## H/Si(111) at a coverage of one H on every top-layer Si atom, etch step (*Si)3Si• + NF3(g) → (*Si)3SiF + NF2(g) (the dangling bond taking F from NF3), cell area 1.15 nm²
transition-state theory on RPBE//r2SCAN+rVV10 results
remark: r2SCAN+rVV10 missed its lab check on barriers; semilocal DFT tends to lower or remove radicals' barriers
common logarithm of the rate in s⁻¹ per empty site for crossing the barrier from the gas at 1 Torr and 25 °C: -0.5
common logarithm of the rate in s⁻¹ per empty site for crossing the barrier from the gas at 1 Torr and 250 °C: 1.1
common logarithm of the rate in s⁻¹ per empty site for crossing the barrier from the gas at 1 Torr and 600 °C: 2.1

## α-cristobalite SiO2(101) with 4.9 single silanols per nm², N atom (in NH2; bonded to 2 H, and to O of the surface; accepting an H bond from O, donating an H bond to O) of reacted NH (turned into NH2 (with H from the slab, on O)), coverage 0.61 per nm²
r2SCAN+rVV10 results
remark: other products may be lower
internuclear distance of the nitrogen-hydrogen bond: 1.02 Å
N(adsorbate)-O(surface) bond distance: 1.44 Å
hydrogen-bond distance to the H of the donor O–H group: 1.76 Å
H···A contact length of the donated hydrogen bond (A = O): 2.04 Å
height above the topmost non-hydrogen atom of the adsorbate-free surface: 0.4 Å

## low-density amorphous InGaZnO4 (5.24 g/cm³), O atom (bonded to 2 In, 1 Ga and 1 Zn; 2.70 Å from the defect) at interstitial H (charge -1; as a hydroxyl; nearest metals Ga at 2.4 Å, Zn at 2.5 Å, Zn at 2.5 Å, In at 2.6 Å and In at 3.1 Å)
DFT-r2SCAN results
remark: not checked against measurements; a learned potential made the glass; metals trap two of the electrons, and in HSE06 such forms are almost never as stable as charge +1; includes a lasting rearrangement of the glass; without the cell's charged background, about 0.2 eV higher per unit of positive charge; with the core hole its sign may differ
initial-state O 1s core-level shift (CLS) from the mean O binding energy in the defect-free film: 0.06 eV
O 1s binding energy shift in the initial-state approximation, relative to the same atom without the defect: -0.70 eV

## an O vacancy near the interface of amorphous SiO2 on amorphous InGaZnO4 (model 2), 0.5 Å into the amorphous InGaZnO4 from interface 2, total charge +2, reaction: H in the O vacancy + H on a nearby anion → the vacancy + H2
HSE06 + transition-state theory with a kT/h prefactor results
remark: one path at one site in one model; an end point may not be fully relaxed; more than one step, with one saddle converged; the path dips below its end; not checked against measurements
decadic logarithm of the ZPVE-corrected rate constant of the reverse reaction in s⁻¹ at 125 °C: -16.4
decadic logarithm of the ZPVE-corrected rate constant of the reverse reaction in s⁻¹ at 400 °C: -4.2

## the aqueous cleavage of the Si-N bond of Si(NHSiH3)2(OH)-NHSiH3 (a cluster model of silicon nitride) by HF with H3PO4, 3 further explicit waters, etchant at 1 mol/L, its parts already together, associative path
ωB97M-V/SMD//B3LYP-D4 results
remark: this method missed its lab check
ΔE_elec of the product complex vs. separated reactants: -108.0 kJ mol⁻¹

## amorphous oxide with a metal composition of In:Ga:Zn = 1:3:6, Zn atom (with a share of the trapped electrons; neighbours O at 1.99, 2.13 and 2.22 Å; nearest metal Zn at 2.51 Å; 2.69 Å from the defect) at interstitial H (charge -1; as a hydroxyl; nearest metals Zn at 2.5 Å, Zn at 2.6 Å, Zn at 2.7 Å, Ga at 2.8 Å and Ga at 2.8 Å)
DFT-r2SCAN results
remark: a learned potential made the glass; metals trap two of the electrons, and in HSE06 such forms are almost never as stable as charge +1
gain ΔNs in sphere-integrated s-state occupation, referenced to the same atom in the defect-free system: 0.05

## gaseous Sc(HCOO)Cp2
ωB97X-D3(BJ) results
permanent dipole moment: 0.60 D

## F_O substitution in the W(110)/amorphous SiO2/W(110) sandwich containing 1.8 extra O per nm², in a-SiO2, 9.6 Å from the outermost atomic plane of the electrode at interface 1, coordinated by 2 Si, 8.8×10¹³ cm⁻²
LAK results
remark: one site in one model; the defect moves or rebonds away from this site; not checked against measurements
E_form (EF = electrode Fermi level, μ referenced to molecular F2 and O2): 1.90 eV

## ZrF4 (β polymorph), (100) surface, reaction Zr* + F* + CH3OH(g) → Zr(OCH3)* + HF(g) at a top Zr atom (originally bonded to 6 F), 1.54 nm² supercell
rev-vdW-DF2//r2SCAN+rVV10 results
remark: not checked against measurements
ΔE of ligand uptake: -0.08 eV

## Si2N2O (Cmc21), O on N's site next to a vacancy of N, charge 0
DFT-r2SCAN results
remark: the vacancy's electrons may be shared out unevenly
Bader charge on a single Si atom at 3.6 Å from the defect centre: 3.12 e
average partial charge from Bader analysis of 2 nitrogen atoms 3.6 Å away from the defect center: -2.30 e
Bader charge on a single O atom at 3.8 Å from the defect centre: -1.64 e
Bader charge on a single N atom at 4.1 Å from the defect centre: -2.31 e
Bader charge on a single N atom at 4.2 Å from the defect centre: -2.30 e
Bader charge on a single N atom at 6.1 Å from the defect centre: -2.31 e

## borosilicate glass (Si30B8O72 model, Si:B = 15:4), reaction B-O + H2O → B-OH + H-O of one molecule with one B-O bond, minimum over the sampled bonds of this type
PBE0-D3(BJ) on r2SCAN+rVV10 geometries results
remark: the same calculation in r2SCAN+rVV10 missed its lab check on reaction energies; the glass is a bond-switching model
reaction energy ΔE referenced to the isolated molecule and the bare glass, negative if favorable: -0.81 eV

## Cu(111) surface with an adatom, added Cu atom (originally bonded to 3 Cu) carrying 2 Me2amd (Me2amd = N,N'-dimethylacetamidinate), 1.37 nm² supercell
r2SCAN+rVV10 results
Bader charge of the Cu atom: 0.54 e
net Bader charge of all ligands: -1.04 e
Δz(Cu), outward positive: 0.10 Å
minimum bond length of the Cu atom to the surface: 2.39 Å
number of bonds still linking the Cu atom to the surface: 4

## oxygen vacancy (V_O) in amorphous indium zinc oxide with In:Zn = 1:5, site-averaged
HISS + transition-state theory with r2SCAN prefactors results
remark: a learned potential made the glass; not checked against measurements
log10 of the vacancy jump rate in Hz at 100 °C, lowest-barrier jump, charge state +2: 3.9
log10 of the vacancy jump rate in Hz at 250 °C, lowest-barrier jump, charge state +2: 6.5
log10 of the vacancy jump rate in Hz at 400 °C, lowest-barrier jump, charge state +2: 7.9

## cod adsorbed on Si-terminated PtSi(011) (axes b < a < c), cod: 1,5-cyclooctadiene
r2SCAN+rVV10//rev-vdW-DF2 results
remark: the same calculation in rev-vdW-DF2 missed its lab check on binding energies
harmonic Gibbs free energy of adsorption at 10 Pa and 200 °C: -0.89 eV
harmonic Gibbs free energy of adsorption at 10 Pa and 300 °C: -0.60 eV
harmonic Gibbs free energy of adsorption at 10 Pa and 400 °C: -0.32 eV

## pristine AlN (10-10) facet, surface Al atom (bonded to 3 N, and to C of the adsorbate; 0.1 Å below the adsorbate-free surface's top heavy atom) beside reacted SiMe4 (split into C3H9Si (on Al and N) and CH3 (on Al)), coverage 1.08 × 10¹⁴ cm⁻²
HSE06 ΔSCF on r2SCAN+rVV10 geometries results
remark: its lab check passed, but had no case like this; other products may be lower
aluminum 2p3/2 core-electron binding energy shift (ΔCEBE) from the same level in the substrate: 0.75 eV

## rearrangement of Ti(NH3)F2* into Ti(NH2)(HF)F* on the N/Ti termination of TiN(100)
harmonic transition-state theory on rev-vdW-DF2 results
remark: this method missed its lab check on barriers; probably too high; only an estimate, as no saddle converged
base-10 logarithm of the forward reaction rate constant in s⁻¹ at 200 °C: -8.7
base-10 logarithm of the forward reaction rate constant in s⁻¹ at 300 °C: -4.8
base-10 logarithm of the forward reaction rate constant in s⁻¹ at 400 °C: -2.0
decadic logarithm of the backward rate coefficient in s⁻¹ at 300 °C: 7.2

## clean (110) facet of Mo, reaction HfCp(NMe2)3 → Hf(C5H5)(NMe2)2* + NMe2* (HfCp(NMe2)3 = (cyclopentadienyl)tris(dimethylamido)hafnium), surface cell area 1.12 nm²
r2SCAN+rVV10 results
remark: crowded by its periodic images
dTS(Hf–N) of the bond cleaved in the reaction: 2.82 Å
lower bound on the imaginary frequency along the reaction coordinate at the transition state: 65 cm^-1

## splitting of adsorbed HCO into adsorbed CO and one hydrogen adatom on the silicon-terminated (10-11) plane of hexagonal MoSi2
RPBE//rev-vdW-DF2 results
remark: not checked against measurements
energy change of the surface reaction, each species adsorbed on its own: -0.36 eV

## amorphous HfO2 with 6.7 OH per nm², reaction [C6H5N]H* + Hf(NEtMe)4 → [C6H5N]Hf(NEtMe)3* + HNEtMe (Hf(NEtMe)4 = tetrakis(ethylmethylamido)hafnium) at a full inhibitor layer of aniline (bound by aniline + OH* → C6H6N* + H2O; 4.2 per nm²), less one molecule per cell,, 1.19 nm² cell
rev-vdW-DF2//r2SCAN+rVV10 results
remark: not checked against measurements; one patch of a glass that a learned potential made
ΔE‡ relative to the separated reactants: 0.28 eV
final-state energy with products adsorbed, relative to reactants at infinite separation: 0.31 eV
reaction energy to the fully separated products, referenced to the separated reactants: 0.39 eV

## amorphous GaZnO_x (Ga/Zn = 1/1), Ga atom (bonded to 4 O; 3.85 Å from the defect) at interstitial H (charge -1; as H on metal; nearest metals Ga at 1.6 Å, Ga at 2.2 Å, Ga at 3.0 Å, Zn at 3.1 Å and Zn at 3.3 Å)
HSE06 on r2SCAN geometries results
remark: such values missed their lab check; a learned potential made the glass; usually not the lowest form at this charge
⁷¹Ga quadrupolar coupling constant C_Q: -7.5 MHz

## Ir(111) with 1.0 O per nm² on its terrace, etch step *Ir + *O → IrO(g) (the Ir is an adatom, and takes O from the terrace), 1.02 nm² cell
r2SCAN+rVV10 results
ΔZPE‡: -0.02 eV

## Co(CO)(NO)⁺ + PH3 + 2e⁻ channel in electron ionization of gas-phase Co(CO)(NO)(PH3)
PBE0-D3(BJ)//ωB97X-D3(BJ) results
remark: not checked against measurements
thermodynamic threshold (T = 0 K): 8.63 eV

## gaseous CMe4⁺, doublet, cation of: neopentane
ωB97X-D3(BJ) results
shortest bond distance r(C–H): 1.095 Å
largest bond distance r(C–H): 1.109 Å
C-C bond length (min.): 1.497 Å
maximum C-C bond length: 2.004 Å

## P4mm PbTiO3(001) slab between two RuO2-terminated SrRuO3(001) electrodes held at the same potential, ferroelectric thickness 17 cation layers, PbO terminal planes, -2% strain along both in-plane axes, cubic perovskite SrRuO3 contacts strained to match the film, ideally abrupt interfaces, one domain
PBEsol on r2SCAN+rVV10 geometries results
remark: the same calculation in HSE06 missed its lab check; sensitive to spin; carriers spilled into the film in r2SCAN+rVV10, so barriers and fields reflect a pinned band edge, not the interface
electron SBH at the interface on the tail side of the polarization vector: 1.22 eV
electron Schottky barrier height with polarization pointing toward the interface: -0.31 eV
φBp at the interface where P points from the electrode into the film: 0.48 eV
φBp at the interface where P points from the film into the electrode: 2.01 eV

## amorphous Si3N4 with 4.3 NH2 and 4.3 NH per nm², reaction N-H* + WCl5 → N-WCl4* + HCl at a full inhibitor layer of acetic acid (bound by AcOH + NH2* → C2H3O2* + NH3; 4.3 per nm²), less one molecule per cell,, 1.16 nm² cell, gas at 10 Pa
transition-state theory on HSE06-D3(BJ)//r2SCAN+rVV10 results
remark: not checked against measurements; an unconfirmed saddle; its edge-sharing tetrahedra may be unusually reactive; one patch of a glass that a learned potential made; the slab has a lower form; with estimated vibrations
log₁₀ of the net reaction rate per surface site (s⁻¹) at 250 °C, side reactions ignored: -1.2
log₁₀ of the net reaction rate per surface site (s⁻¹) at 400 °C, side reactions ignored: -1.2
log₁₀ of the net reaction rate per surface site (s⁻¹) at 550 °C, side reactions ignored: -1.2

## a Si dangling bond (backed by three N) near the interface of Si3N4 on the polar faces of Al0.25Ga0.75N, 5.1 Å into the amorphous Si3N4 from interface 2, the N face, (000-1), of Al0.25Ga0.75N against Si3N4, Fermi level at the VBM of Al0.25Ga0.75N, against H2 molecules
HISS results
remark: one site in one model; not checked against measurements
defect formation energy at charge +1, measured from the H-passivated configuration of the site: -0.37 eV
defect formation energy at charge 0, measured from the H-passivated configuration of the site: 1.83 eV
defect formation energy at charge -1, measured from the H-passivated configuration of the site: 5.59 eV

## isolated neutral Mg–Kr atom pair, collision: head-on, energy: CM frame, electronic state: lowest found
scalar-relativistic ωB97M-V results
remark: not checked against measurements
turning-point distance for a collision energy of 1000 eV: 0.4825 Å
turning-point distance for a collision energy of 3000 eV: 0.3153 Å

## a-HfSiO4, reaction Hf-O + H2O → Hf-OH + H-O of one molecule with one Hf-O bond, for a single typical 2.24 Å bond, target Hf 6-fold coordinated by O, leaving O attached to 1 Si and 2 Hf at 104° and 127° to the bond
transition-state theory on r2SCAN+rVV10 results
remark: not checked against measurements; a learned potential made the glass; other bonds change too; includes the molecule's move from another atom, where it may react more easily; the attacked bond doesn't fully break; no tunnelling or back reaction
log10 of the pre-exponential factor in s⁻¹ at 25 °C, including the zero-point contribution: 13.7
log10 of the pre-exponential factor in s⁻¹ at 400 °C, including the zero-point contribution: 12.8
log10 of the pre-exponential factor in s⁻¹ at 900 °C, including the zero-point contribution: 12.5

## gaseous SiMe, name: methylsilicon
r2SCAN-D4//ωB97X-D3(BJ) results
remark: this method's mean absolute error is over its lab check's limit
adiabatic electron affinity EA_ad: 1.00 eV

## Pt(CO)⁺ + CO + 2e⁻ channel in electron ionization of gas-phase Pt(CO)2
B2GP-PLYP-D3(BJ)//ωB97X-D3(BJ) results
remark: not checked against measurements
thermodynamic threshold (T = 0 K): 11.49 eV

## acetylacetonate release SiH3OC(CH3)(CHC(CH3)(O))* → acac* + SiH3* on mixed Ni/Si-terminated NiSi(111), acac: acetylacetonate
optB88-vdW//rev-vdW-DF2 results
remark: the same calculation in rev-vdW-DF2 missed its lab check
apparent activation barrier, referenced to the gas-phase reactant: -1.80 eV

## single Pd atom on free-standing graphene with a V_C monovacancy, 6% biaxial tensile strain
rev-vdW-DF2 on r2SCAN+rVV10 geometries results
remark: not checked against measurements; leaving the opening costs more
out-of-plane migration barrier through the layer from the landing site: 1.23 eV